First-principles data

PBE0 predicts that the point defect v_Se⁰ (site 3 of 3) in SnGe3SSe3 (Pm, #6) (cell size N_atoms = 32) has a theoretical widest gap near the Fermi level of 1.444 eV and a theoretical gap between filled and empty levels of 1.444 eV.

DFT-PBE gives CuTe2Br (010) (P21/c, #14) (7.2 Å thick film) a surface energy of 0.23 J/m².

DFT-PBE gives RuRhAl2 (P4/mmm, #123) a theoretical band gap of 0.00 eV.

DFT (r2SCAN) gives the (001) surface of MnP-type CrP (Pnma) (11.8 Å film) (remark: doubtful: it includes the strain energy of another functional's geometry) a surface energy of 2.44 J/m².